- tetragonal MnAlGe (space group I4mm): PBEsol+DMFT largest paramagnetic-state d-shell local moment at long times 0.130 μB, maximum instantaneous local moment of a d shell 1.836 μB